SevenNet-0+D3(BJ) (machine-learned potential) predicts that BaSnTi2O6 [P4mm] (remark: doubtful: it relaxed to a cell whose proportions differ from the given one's by over 8%) has a ΔE_f of -2.8 eV/atom.
r²SCAN gives Ru₂PtNi [P3m1, no. 156] (remark: doubtful: it includes the strain energy of another functional's geometry) a ΔE_f of 0.1 eV/atom.
GGA-PBE predicts that RuSb₄ [P2₁/c, no. 14] has a lowest ω_opt(Γ) (< 0 if imaginary) of 54.74 cm⁻¹.
GGA-PBE predicts that ordered Cd₀.₅Zn₀.₅O [P3m1, no. 156] (+1% biaxial strain in the (0001) plane) has an out-of-plane strain ε_⊥ for the (0001) orientation of -0.935 %.
r²SCAN predicts that Ba₃ZrTi₂O₉ [Pmm2, no. 25] (at 10 GPa) (remark: doubtful) has a directionally averaged hole effective mass (harmonic mean) of 1.258 m₀.
GGA-PBEsol predicts that BaSrTi₂O₆ [P4mm, no. 99] (-1.5% biaxial strain in the (001) plane) has an a-axis lattice constant of 3.870 Å, a c of 8.104 Å, a crystallographic density D_x of 5.701 g/cc, a mean distance to the closest neighbouring atom of 2.053 Å, a shortest bond length from Sr to its first coordination sphere of 2.658 Å and a distance from Sr to its farthest first-shell neighbor of 2.847 Å.
GGA-PBE predicts that HgGaSe2 [I-42m] (remark: doubtful: the gap is so narrow that the bands may be inverted) has a directionally averaged hole effective mass (harmonic mean) of 0.439 m₀.
GW (G₀W₀@PBEsol) gives BAlN₂ [C2, no. 5] a theoretical band gap of 4.0 eV.